First-principles data

crystal  case  functional  remark  result
methylated amorphous SiO2 with 2.8 Si-CH3/nm² and 1.4 OH/nm² (model of SiOCH)  MoO2Cl2 adsorbed on a full inhibitor layer of acetylacetone (enol) (bound by Hacac + OH* → C5H7O2* + H2O; 0.7 per nm²), 1.45 nm² cell, gas at 10 Pa  transition-state theory on optB88-vdW//r²SCAN+rVV10  not checked against measurements; one patch of a glass that a learned potential made; the slab may have a lower form; with estimated vibrations  log10(equilibrium coverage) of the molecularly adsorbed species at 400 °C, as a fraction of sites and with reactions neglected -8.8
a-Si3N4 with 4.3 NH2/nm² and 4.3 NH/nm²  Mo(CO)6 adsorbed on a full inhibitor layer of benzenethiol (bound by PhSH + NH2* → C6H5S* + NH3; 3.4 per nm²), less one molecule per cell,, 1.16 nm² cell, gas at 10 Pa  transition-state theory on ωB97M-V//r²SCAN+rVV10  not checked against measurements; one patch of a glass that a learned potential made; the slab has a lower form; with estimated vibrations  log10(equilibrium coverage) of the molecularly adsorbed species at 250 °C, as a fraction of sites and with reactions neglected -8.3